First-principles data

crystal; space group; case; method; volume [Å³/atom]
InAlP2; #115; -0.5% biaxial strain in the (001) plane; PW91; 23.3
TiMo2NbS8; P3m1; -1% uniaxial strain along [1-100]; PBE+D3(BJ); 17.7